First-principles data

DFT (r2SCAN) run on calcium yttrium carbide CaY2C (space group R-3m) finished: density = 3.46 g/cm³, energy above competing phases = 94 meV/atom, cohesive energy = 4.70 eV/atom, states at Fermi level = 0.43 per eV per atom
DFT (r2SCAN) run on iron cobalt phosphide FeCoP (space group Pnma) finished: density = 7.50 g/cm³, energy above competing phases = -30 meV/atom, cohesive energy = 4.69 eV/atom, states at Fermi level = 0.25 per eV per atom
DFT (r2SCAN) run on La2Ir3Ga intermetallic (space group R-3m) finished: density = 13.36 g/cm³, energy above competing phases = 16 meV/atom, cohesive energy = 6.15 eV/atom, states at Fermi level = 0.39 per eV per atom
DFT (r2SCAN) run on hafnium ruthenium silicide HfRu8Si7 (space group P4/mmm) finished: density = 9.52 g/cm³, energy above competing phases = 20 meV/atom, cohesive energy = 6.27 eV/atom, states at Fermi level = 0.11 per eV per atom
DFT (r2SCAN) run on Ca2LaTaO6 (space group R3) finished: density = 5.88 g/cm³, cohesive energy = 6.73 eV/atom
r²SCAN+rVV10 run on ZnInSbTe (space group Pmn21) finished: density = 5.67 g/cm³, energy above competing phases = 41 meV/atom, cohesive energy = 2.73 eV/atom
DFT (r2SCAN) run on rubidium manganese nitride RbMnN2 (space group Cmce) finished: density = 4.11 g/cm³, energy above competing phases = 6 meV/atom, cohesive energy = 3.75 eV/atom, states at Fermi level = 0.20 per eV per atom
DFT (r2SCAN) run on iron boride FeB (space group Pnma) finished: density = 6.85 g/cm³, energy above competing phases = 12 meV/atom, states at Fermi level = 0.45 per eV per atom; vs experiment: FeB (orthorhombic, Pnma): density 6.7 g/cm³